Simulation summary

The Ni_Co defect (site 2 of 2) in orthorhombic LaYCo4 intermetallic [Pmmm, #47] (substituted fraction x = 1/16) was studied in r2SCAN meta-GGA (remark: doubtful), where its substitution energy E_sub equals -0.3 eV.